At the r2SCAN+rVV10 level, Ba8Fe3GaS16 (Pm) shows a bulk modulus of 43 GPa. According to DFT-r2SCAN, the (1 0 3) facet of ruthenium niobium oxide Ru$_{3}$Nb$_{5}$O$_{16}$ (P$\bar{4}$2$_{1}$m, no. 113) has a surface energy of 1.53 J/m2.